DFT results

| Formula | Space group | System | Functional | Remark | Result | observed |
|---|---|---|---|---|---|---|
| BiSb₃Se₄Te₂ | - | I_Se defect (site 4 of 4) in a sheet, 1 out of 8 | HSE06 | - | theoretical maximum gap around the Fermi energy 1.039 eV; theoretical HOMO-LUMO energy gap ΔEHL 0.000 eV | - |
| triclinic SiGe₃N₄O₂ | P1 | - | LDA | - | theoretical maximum gap around the Fermi energy 3.064 eV; theoretical HOMO-LUMO energy gap ΔEHL 3.064 eV | - |
| InGaP2 | P3m1 | Cd substituting for Ga (site 3 of 3), 11.1% Cd | r2SCAN | - | theoretical maximum gap around the Fermi energy 0.839 eV; theoretical HOMO-LUMO energy gap ΔEHL 0.000 eV | InGaP2 (phase not stated): band gap = 1.83 eV (p-type) |
| monoclinic BiSbTe₃ | C2/m | - | B3LYP | - | theoretical maximum gap around the Fermi energy 0.821 eV; theoretical HOMO-LUMO energy gap ΔEHL 0.821 eV | - |
| trigonal Hf₃ZrS₈ | P3̄m1 | Hᵢ× defect, 36-atom host supercell | r2SCAN | doubtful | theoretical maximum gap around the Fermi energy 1.082 eV | - |
| monoclinic GeSi₂O₆ | C2 | N_O defect (site 3 of 3), with 4.17% nitrogen | HSE06@PBE | doubtful | theoretical maximum gap around the Fermi energy 3.066 eV | - |
| MgSiN2 | P3m1 | - | PBEsol | - | theoretical maximum gap around the Fermi energy 1.532 eV; theoretical HOMO-LUMO energy gap ΔEHL 1.532 eV | MgSiN2 (Pna21): band gap = 5.6 eV (X-ray emission and absorption) |
| Sn2SSe3 | P2/m | Br substituting for S, 1 in 4 | r2SCAN+D3(BJ) | - | theoretical maximum gap around the Fermi energy 0.712 eV; theoretical HOMO-LUMO energy gap ΔEHL 0.000 eV | - |